Ti4InSnC2 (P-6m2); mTASK; density of states within about 0.4 eV of the Fermi level 0.364 states/eV per atom
La2SbTe3 (P4/nmm), P at the Te position (site 1 of 3), 8.33% P; DFT-LDA; density of states within about 0.4 eV of the Fermi level 0.285 states/eV per atom
Nb3B2 (P4/mbm); HISS; density of states within about 0.4 eV of the Fermi level 0.221 states/eV per atom
Ga4Al4N5As3 (Cm); mBEEF; density of states within about 0.4 eV of the Fermi level 0.055 states/eV per atom
Hf4ZrC2N3 (I4mm), neutral antisite C on the N sublattice (site 3 of 3), 50-atom cell; SG4; density of states within about 0.4 eV of the Fermi level 0.246 states/eV per atom
CrB-type SrGe (Cmcm); DFT (PBEsol); density of states within about 0.4 eV of the Fermi level 0.417 states/eV per atom
Pd9In2Sb (P4/mmm), Cd at the In position, 1 in 8; r2SCAN+SOC; density of states within about 0.4 eV of the Fermi level 0.576 states/eV per atom
BaAg6In6 (C2/m), neutral In vacancy (site 2 of 3), 26-atom cell; r2SCAN+SOC; density of states within about 0.4 eV of the Fermi level 0.361 states/eV per atom
TiMoAl4 (I-4m2), neutral Mo vacancy, 48-atom cell; HISS; density of states within about 0.4 eV of the Fermi level 0.362 states/eV per atom
Ti4CuBi2 (C2/c); SOGGA; density of states within about 0.4 eV of the Fermi level 1.273 states/eV per atom
Sr2CuO3 (Immm); HSE06 hybrid DFT; density of states within about 0.4 eV of the Fermi level 0.095 states/eV per atom
Ti2ZnN (P63/mmc); HSE06 hybrid DFT; density of states within about 0.4 eV of the Fermi level 0.349 states/eV per atom
Zr3AlC2 MAX phase (P63/mmc), Hf at the Zr position (3-fold site), 1 in 24; HISS; density of states within about 0.4 eV of the Fermi level 0.205 states/eV per atom
Ti2V5W5 (P3m1), Hf at the vanadium position (next to 2 Ti, 3 V and 9 W), 1 in 15; DFT (PBEsol); density of states within about 0.4 eV of the Fermi level 1.185 states/eV per atom
Ca2MnTaO6 (P21/m); DFT (PBEsol); density of states within about 0.4 eV of the Fermi level 0.145 states/eV per atom; spin polarisation near the Fermi level 90.77 %; largest spin moment on one atom 3.582 μB
MgCuPI (Pmm2), neutral antisite P on the Cu sublattice, 32-atom cell; DFT (PBEsol); density of states within about 0.4 eV of the Fermi level 0.401 states/eV per atom